{"compound": "hexagonal Y-Ir-Al compound Y2IrAl3", "space_group": "P63/mmc", "method": "r²SCAN", "mean Bader basin volume (Y) [Å³]": 16.0, "mean Bader basin volume (Ir) [Å³]": 36.9, "mean Bader basin volume (Al) [Å³]": 15.2}
{"compound": "triclinic Ni(NH2SO3)2·4H2O", "space_group": "P-1", "method": "r2SCAN+U+rVV10", "other spins edge below the valence band top [eV]": 0.62, "other spins edge above the conduction band bottom [eV]": 0.76}
{"compound": "Yb2Cu3(TeO3)4Cl4", "space_group": "P-1", "method": "r2SCAN+rVV10", "volume [Å³/atom]": 15.5}
{"compound": "monoclinic potassium iron selenide (KFeSe2)", "space_group": "C2/c", "method": "r2SCAN + spin-orbit coupling", "magnetic anisotropy constant [MJ/m³]": 0.097, "magnetic anisotropy energy [meV per magnetic atom]": 0.065}